r2SCAN run on yttrium aluminum nitride (Y2AlN3) (space group P-3m1, No. 164), P = 10 GPa finished: K0 = 227 GPa
MACE-MPA-0 (machine-learned potential) run on magnesium cadmium zinc telluride (Mg2CdZn3Te6) (space group P3m1, No. 156) finished: K0 = 40 GPa
PBEsol run on In3P2Sb (space group P3m1) finished: K0 = 56 GPa
GFN1-xTB (tight binding) run on Ge3C5 (space group P-43m) finished: K0 = 215 GPa
PBEsol run on B2 YAu (space group Pm-3m, No. 221) finished: K0 = 96 GPa
PET-MAD-S 1.6 (machine-learned potential) run on rubidium yttrium copper sulfide (RbY2CuS4) (space group Cmcm, No. 63) finished: K0 = 57 GPa
PET-MAD-S 1.6 (machine-learned potential) run on ScInN2 (space group P3m1) finished: K0 = 196 GPa
SevenNet-0 (machine-learned potential) run on HgCdSTe (space group R3m, No. 160) finished: K0 = 37 GPa